Calculated properties

Task: estimate the EAM (force field) result for NiAl2 (Fm-3m).
Answer: elastic constant C11 122.0 GPa, elastic constant C12 81.54 GPa and elastic constant C44 -4.31 GPa

Q: What does PET-OMat-S (machine-learned potential) give for GaB2N2Sb (P3m1)?
A: The elastic constant C11 is -141.3 GPa, the elastic constant C12 is 434.5 GPa, the elastic constant C13 is 90.06 GPa, the elastic constant C33 is 322.3 GPa and the elastic constant C44 is 69.71 GPa.

Task: estimate the SevenNet-0 (machine-learned potential) result for Mg3PbF8 (Pm-3m) (remark: doubtful: the cell is unstable against strain in DFT).
Answer: elastic constant C11 182.8 GPa, elastic constant C12 56.27 GPa and elastic constant C44 -27.33 GPa

Task: estimate the PET-OMat-S (machine-learned potential) result for NbBGe2 (R3m).
Answer: elastic constant C11 180.8 GPa, elastic constant C12 84.87 GPa, elastic constant C13 54.61 GPa, elastic constant C33 138.2 GPa and elastic constant C44 -114.4 GPa

Q: What does PET-MAD-S 1.6+D3(BJ) (machine-learned potential) give for BaSiN2 (R3m, no. 160) (remark: doubtful: the cell is unstable against strain in DFT)?
A: The elastic constant C11 is 146.8 GPa, the elastic constant C12 is 76.55 GPa, the elastic constant C13 is 40.07 GPa, the elastic constant C33 is 232.8 GPa and the elastic constant C44 is -42.73 GPa.

Q: What does PET-OMat-S (machine-learned potential) give for MgCuN (F-43m)?
A: The elastic constant C11 is 213.5 GPa, the elastic constant C12 is 40.39 GPa and the elastic constant C44 is 0.19 GPa.

Task: estimate the DFT (PBE) result for La2SbF2Cl (P4mm) (remark: doubtful: the cell is unstable against strain in DFT).
Answer: elastic constant C11 92.59 GPa, elastic constant C12 27.96 GPa, elastic constant C13 47.90 GPa, elastic constant C33 78.65 GPa and elastic constant C44 -8.77 GPa

Q: What does PET-OMat-S (machine-learned potential) give for CoPt intermetallic (Pm-3m, no. 221) (remark: doubtful: the cell is unstable against strain in DFT)?
A: The elastic constant C11 is 90.32 GPa, the elastic constant C12 is 232.3 GPa and the elastic constant C44 is 127.9 GPa.

Q: What does DFT (PBEsol) give for vanadium ruthenium silicide (VRuSi) (F-43m, no. 216)?
A: The elastic constant C11 is 237.7 GPa, the elastic constant C12 is 179.8 GPa, the elastic constant C44 is 46.78 GPa, the Poisson's ratio (Hill average) is 0.409, the longitudinal speed of sound in a polycrystal is 6.162 km/s and the transverse speed of sound in a polycrystal is 2.418 km/s.

Task: estimate the PET-OMat-S (machine-learned potential) result for TiCu (R-3m).
Answer: elastic constant C11 134.7 GPa, elastic constant C12 87.73 GPa, elastic constant C13 88.43 GPa, elastic constant C33 214.8 GPa and elastic constant C44 35.41 GPa

Q: What does EAM (force field) give for Ni (I4/mmm) (remark: doubtful: the cell is unstable against strain in DFT)?
A: The elastic constant C11 is 96.97 GPa, the elastic constant C12 is 154.4 GPa, the elastic constant C13 is 112.9 GPa, the elastic constant C33 is 250.6 GPa and the elastic constant C44 is 91.65 GPa.

Q: What does PET-OMat-S (machine-learned potential) give for In4BP3Sb2 (R3m, no. 160)?
A: The elastic constant C11 is -83.99 GPa, the elastic constant C12 is 180.2 GPa, the elastic constant C13 is 35.71 GPa, the elastic constant C33 is 109.8 GPa and the elastic constant C44 is 13.75 GPa.

Q: What does DFT (PBEsol) give for cubic Ag2O (Pn-3m)?
A: The elastic constant C11 is 89.54 GPa, the elastic constant C12 is 87.28 GPa and the elastic constant C44 is -2.13 GPa.

Q: What does PET-MAD-S 1.6 (machine-learned potential) give for PbZnSSe (R3m, no. 160)?
A: The elastic constant C11 is 64.29 GPa, the elastic constant C12 is 31.17 GPa, the elastic constant C13 is 25.62 GPa, the elastic constant C33 is 66.71 GPa and the elastic constant C44 is -10.64 GPa.

Task: estimate the MACE-MPA-0 (machine-learned potential) result for AgCu2Al intermetallic (F-43m, no. 216).
Answer: elastic constant C11 112.2 GPa, elastic constant C12 115.2 GPa and elastic constant C44 64.72 GPa

Task: estimate the LAK result for indium scandium oxide (InScO3) (P3m1, no. 156).
Answer: elastic constant C11 266.0 GPa, elastic constant C12 172.2 GPa, elastic constant C13 95.82 GPa, elastic constant C33 178.5 GPa and elastic constant C44 44.82 GPa

Q: What does DFT (PBEsol) give for LuOBr (P4/nmm) (on the lattice of NdOBr)?
A: The elastic constant C11 is 108.3 GPa, the elastic constant C12 is 1.35 GPa, the elastic constant C13 is 16.41 GPa, the elastic constant C33 is 4.42 GPa and the elastic constant C44 is 7.61 GPa.

Q: What does PET-OMAD-S (machine-learned potential) give for scandium carbide (Sc2C) (P-3m1, no. 164)?
A: The elastic constant C11 is 156.5 GPa, the elastic constant C12 is 46.88 GPa, the elastic constant C13 is 19.99 GPa, the elastic constant C33 is 121.5 GPa and the elastic constant C44 is -0.99 GPa.

Q: What does PET-OMAD-S (machine-learned potential) give for In2AlN2Sb (P3m1, no. 156) (remark: doubtful: the cell is unstable against strain in DFT)?
A: The elastic constant C11 is 141.6 GPa, the elastic constant C12 is 73.99 GPa, the elastic constant C13 is 29.02 GPa, the elastic constant C33 is 105.8 GPa and the elastic constant C44 is -28.17 GPa.

Task: estimate the DFT (PBEsol) result for ZrSiC2 (R3m) (remark: doubtful: the cell is unstable against strain in DFT).
Answer: elastic constant C11 283.7 GPa, elastic constant C12 93.91 GPa, elastic constant C13 96.79 GPa, elastic constant C33 362.8 GPa and elastic constant C44 -18.73 GPa

Q: What does DFT (PBE) give for La4InSnPb4 intermetallic (P4/m, no. 83) (remark: doubtful: the cell is unstable against strain in DFT)?
A: The elastic constant C11 is 30.31 GPa, the elastic constant C12 is 69.43 GPa, the elastic constant C13 is 37.21 GPa, the elastic constant C33 is 80.20 GPa and the elastic constant C44 is 26.43 GPa.

Q: What does MACE-MPA-0 (machine-learned potential) give for MgTiO3 (P4mm) (remark: doubtful: the cell is unstable against strain in DFT)?
A: The elastic constant C11 is 151.3 GPa, the elastic constant C12 is 30.45 GPa, the elastic constant C13 is 20.32 GPa, the elastic constant C33 is 49.28 GPa and the elastic constant C44 is -91.92 GPa.

Q: What does SevenNet-0 (machine-learned potential) give for samarium titanium aluminum oxide (Sm2TiAlO6) (R-3, no. 148)?
A: The elastic constant C11 is 248.0 GPa, the elastic constant C12 is 163.3 GPa, the elastic constant C13 is 106.8 GPa, the elastic constant C33 is 237.0 GPa and the elastic constant C44 is -6.61 GPa.

Task: estimate the DFT (LDA) result for sodium gallium telluride (NaGaTe2) (I4/mcm, no. 140) (same cell size and shape as NaInTe2).
Answer: elastic constant C11 23.05 GPa, elastic constant C12 24.05 GPa, elastic constant C13 2.21 GPa, elastic constant C33 64.90 GPa and elastic constant C44 3.78 GPa

Task: estimate the MACE-MPA-0 (machine-learned potential) result for Cs2LiGaCl6 (R-3m).
Answer: elastic constant C11 16.03 GPa, elastic constant C12 22.27 GPa, elastic constant C13 8.03 GPa, elastic constant C33 34.67 GPa and elastic constant C44 -2.07 GPa

Task: estimate the DFT (LDA) result for SnMoS4 (P-6m2) (remark: doubtful: the cell is unstable against strain in DFT).
Answer: elastic constant C11 192.3 GPa, elastic constant C12 60.68 GPa, elastic constant C13 14.35 GPa, elastic constant C33 53.02 GPa and elastic constant C44 -4.32 GPa

Task: estimate the AM05 result for titanium oxide (TiO2) (P42/nmc, no. 137) (remark: doubtful: the cell is unstable against strain in DFT).
Answer: elastic constant C11 284.8 GPa, elastic constant C12 337.7 GPa, elastic constant C13 65.72 GPa, elastic constant C33 188.5 GPa and elastic constant C44 -177.2 GPa

Q: What does PET-OMAD-S (machine-learned potential) give for sodium oxide (Na2O) (Pn-3m, no. 224) (same cell size and shape as Ag2O)?
A: The elastic constant C11 is 63.18 GPa, the elastic constant C12 is 64.00 GPa and the elastic constant C44 is 29.09 GPa.

Q: What does MACE-MPA-0 (machine-learned potential) give for Ir2NiGe2Si (P3m1, no. 156)?
A: The elastic constant C11 is 208.4 GPa, the elastic constant C12 is 167.6 GPa, the elastic constant C13 is 66.04 GPa, the elastic constant C33 is 82.29 GPa and the elastic constant C44 is -84.77 GPa.

Q: What does SevenNet-0 (machine-learned potential) give for gold lead oxide (Au5Pb2O6) (P-31m, no. 162)?
A: The elastic constant C11 is 99.26 GPa, the elastic constant C12 is 91.52 GPa, the elastic constant C13 is 75.40 GPa, the elastic constant C33 is 140.1 GPa and the elastic constant C44 is 22.56 GPa.

Task: estimate the SevenNet-0 (machine-learned potential) result for titanium germanide (TiGe) (F-43m, no. 216) (remark: doubtful: the cell is unstable against strain in DFT).
Answer: elastic constant C11 38.92 GPa, elastic constant C12 40.26 GPa and elastic constant C44 -11.45 GPa

Task: estimate the revPBE result for SnZnO2 (P3m1) (remark: doubtful: the cell is unstable against strain in DFT).
Answer: elastic constant C11 103.5 GPa, elastic constant C12 50.02 GPa, elastic constant C13 23.22 GPa, elastic constant C33 56.01 GPa and elastic constant C44 -18.04 GPa